Calculated properties

Calculations on BaMg2PtAl in P4/mmm with r²SCAN yield an average net Bader charge per Ba atom of 0.93 e, an average net Bader charge per Mg atom of 1.31 e, an average net Bader charge per Pt atom of -4.67 e and an average net Bader charge per Al atom of 1.12 e.